According to DFT-r2SCAN, Ca2NpTaN5 in Cmc21 has a Np 6d PDOS per atom integrated over occupied states of 2.0, a normalized first moment of the occupied Np 6d projected density of states about the VBM of -3.05 eV, a Np 5f PDOS per atom integrated over occupied states of 3.8, a normalized first moment of the occupied Np 5f projected density of states about the VBM of -1.09 eV, a Ta 5d PDOS per atom integrated over occupied states of 2.8 and a normalized first moment of the occupied Ta 5d projected density of states about the VBM of -3.15 eV.